| Crystal | Case | Method | Remark | Activation barrier from reactants adsorbed at infinite separation [eV] |
|---|---|---|---|---|
| reaction Rh(EtCp)(cod)* + O* → Rh(cyclo[C(CHCH3)CHCHCHCH])(cod)* + OH* on Rh(211) | cod: 1,5-cyclooctadiene | rev-vdW-DF2 | this method missed its lab check; an adsorbate's ring lies on the surface, and has nearly left its metal; the barrier may be far too high, as the path may not begin at the reactant's lowest pose | 1.41 |
| the reaction MoOF4* + B* → MoOF3* + BF* on Mo(110) precovered with 23.2 B per nm² | 1.12 nm² cell | RPBE//rev-vdW-DF2 | the barrier may be too high, as the path starts above the reactants' lowest state; the barrier may be too low, as DFT didn't follow the whole path; DFT didn't follow the whole path | 0.69 |
| reaction ZrCpCl3* + H* → ZrCl3* + CpH* on Al-terminated D023-ZrAl3(110) | - | r2SCAN+rVV10//rev-vdW-DF2 | the same calculation in rev-vdW-DF2 missed its lab check; only an estimate, as no saddle converged | 2.09 |
| conversion of adsorbed CHC(O)CCHO and adsorbed oxygen into adsorbed CC(O)CCHO and adsorbed OH on Ir(100) | - | rev-vdW-DF2 | this method missed its lab check; a lower minimum lies just before the saddle | 0.71 |